Task: estimate the ωB97M-V//r2SCAN+rVV10 result for the reaction SiH4(g) + H* → SiH3* + H2(g) (exchange with a surface group; the molecule's Si atom gives one of its own H atoms to the leaving group, and takes the surface's) at a surface Ge atom on Ge(110) surface covered with adsorbed hydrogen (1.36 nm² cell) (remark: not checked against measurements; a lower path may exist).
Answer: activation barrier from the adsorbed state 2.48 eV, ΔE‡ measured from the infinitely separated reactants 2.32 eV, E_a,rev (from adsorbed products) 2.55 eV and overall energy barrier including desorption (largest rise from any state to a later one) 2.48 eV

Q: What does rev-vdW-DF2 give for NHNH(ads) → NHN(ads) + H(ads) on the W(110) surface (remark: this method missed its lab check)?
A: The activation energy (E_a) relative to the adsorbed reactant state is 1.17 eV and the TS energy vs. gas-phase reactant is -2.70 eV.